Calculated properties

Q: What does rev-vdW-DF2 give for the band of the Si-O stretch of OH bonded to Si (mixed with the bend of OH bonded to Si; motion of the slab's own bonds; the lower in wavenumber of 2 such; 3 modes per cell) at the reacting site before the step Sn-O-H* + HfCl4 → Sn-O-HfCl3* + HCl (earlier: SnCl4 binds at O-H and loses Cl as HCl, then H2O replaces the grafted group's Cl with OH, releasing HCl (three times)) on SiO2(101) (α-cristobalite, 4.9 single silanols/nm²) (lateral cell size 1.6 nm²)?
A: The mean length of the stretching bonds is 1.639 Å.